Simulation summary

- Ga2SeTe2 (Cc): OFR2 effective mass of electrons 0.23 mₑ
- RhGa₄ (P4̄2₁c), (001)-oriented surface, 13.0 Å thin film: optB86b-vdW vacuum work function 4.59 eV
- Sc₃Mn₂PdGe₃ (Amm2), (010)-oriented surface, 11.3 Å thin film: HSE (remark: not the ground state) average DOS within approximately ±0.2 eV of the Fermi level 0.370 states/eV per atom, spin polarisation near the Fermi level 20.92 %, largest atomic spin magnetic moment 4.142 μB
- NbV4Pt5 (P4/mmm): GGA-PBEsol enthalpy of formation -0.59 eV/atom
- V₂RhC (R3m): GGA-PBEsol enthalpy of formation -0.52 eV/atom
- Hf5CrN6 (P2/m), neutral N interstitial, 24-atom cell: HSE average DOS within approximately ±0.4 eV of the Fermi level 0.204 states/eV per atom, spin polarisation near the Fermi level -14.39 %, M_tot per cell 4.396 μB
- IrNiCu₂Ag₃ (Cm): r2SCAN-L average DOS within approximately ±0.4 eV of the Fermi level 0.775 states/eV per atom
- Ba2Au5As3 (P-4m2): PET-OMat-S (machine-learned potential) average volume per atom 24.8 Å^3/atom
- MgPt₂Si₂ (C2/m), (010)-oriented surface, 3.4 Å thin film: r²SCAN vacuum work function 4.56 eV
- Y₂Co₂Ga (C2/m), Ge dopant on a Ga site (Ge_Ga), site fraction 1/6: GGA-PBEsol a 3.700 Å, lattice constant b 12.86 Å, unit cell dimension c 3.838 Å, mean distance between the dopant and its 2 nearest neighbours 2.564 Å, ΔV_atom/V_atom -0.198 %
- HfZrWTiTe8 (C2): DFT-LDA average DOS within approximately ±0.4 eV of the Fermi level 0.571 states/eV per atom
- YZrB4 (P6/mmm), neutral B vacancy, 24-atom cell, from the pure elements: DFT-LDA (remark: doubtful: it includes the strain energy of another functional's geometry) energy of formation 3.48 eV